[HSE] tetragonal Pb3SnTi2O9 (P4mm): computed electronic band gap = 2.40 eV
[RS-DDH] trigonal ordered ZnS0.25Se0.75 (P3m1), (0001)-plane biaxial strain: -0.5%: computed electronic band gap = 2.66 eV
[HSE] monoclinic nickel trialuminide (C2/m) (remark: doubtful: it relaxed to a cell whose proportions differ from the given one's by over 8%): computed electronic band gap = 0.00 eV; vs expt.: NiAl3 (Pnma): band gap = 0 eV (metallic, no gap)
[r²SCANh] rhombohedral Sr2AuO2Cl (R-3m): computed electronic band gap = 3.73 eV
[HSE] orthorhombic ZnAlPO (Pca21): computed electronic band gap = 2.26 eV
[HSE] Li2ZrF6 (P-31m): computed electronic band gap = 9.01 eV
[DFT-LDA] hexagonal NbGe (P63/mmc), in the HfGe lattice: computed electronic band gap = 0.00 eV
[HSE] SnSi3 (Cmcm), on the lattice of GeSi3: computed electronic band gap = 0.63 eV
[GGA-PBEsol] trigonal LiBiH6 (P312): computed electronic band gap = 0.00 eV
[DD-r²SCANH] monoclinic Sr2Ca2Mg2P2BiSb (Cm): computed electronic band gap = 1.65 eV
[GW (G0W0 from r²SCAN)] MoSTe (R3m), +2% biaxial strain in the (0001) plane, other dimensions held: computed electronic band gap = 0.74 eV
[DD-r²SCANH] triclinic I8BrCl3 (P1), (100)-plane biaxial strain: -0.75%: computed electronic band gap = 2.64 eV